DFT results

(O2)_i in low-density a-InGaZnO4 (ρ = 5.53 g cm⁻³), site by a void, relaxed structure for q = 0: triplet O2, zero metal coordination on each O
functional: hybrid DFT (HSE06)
remark: a learned potential made the glass; not checked against measurements, and a related check on crystals missed; one site in one model; includes a lasting rearrangement of the glass
effective electron correlation energy (U): 0.00 eV

substitutional Si at the C site near the interface between SiO2 and the polar faces of 4H-SiC, 0.4 Å from interface 2 toward the 4H-SiC bulk, C face (000-1) of 4H-SiC in contact with SiO2, Si-coordinated site, CN = 4
functional: DFT (r2SCAN)
remark: one site in one model; includes a wider rearrangement of the stack; the same calculation in HSE06 missed its lab check
spacing of the (q/q−1) and (q+1/q) charge transition levels, U_eff = ε(q/q−1) − ε(q+1/q), at q = +1: 1.65 eV

O-site N dopant in amorphous InGaZnO (In/Ga/Zn = 3/1/2), in place of an O atom that was bonded to four In atoms at 2.08, 2.16, 2.20 and 2.28 Å
functional: hybrid DFT (HSE06)
remark: a learned potential made the glass; not checked against measurements, and a related check on crystals missed; a single hole may be bound too weakly; one site in one model
effective electron correlation energy (U): -0.01 eV

interstitial O in amorphous In-Ga-Zn oxide (In:Ga:Zn = 1:3:6), at a site where it rests at charge 0 as a peroxide ion, with O bonded to Zn at 1.96 Å, Zn at 1.98 Å, and O bonded to Zn at 2.01 Å, Zn at 2.07 Å
functional: HSE06 (relaxed in HSE06)
remark: a learned potential made the glass; not checked against measurements, and a related check on crystals missed; one site in one model; includes a lasting rearrangement of the glass
effective electron correlation energy (U): -0.43 eV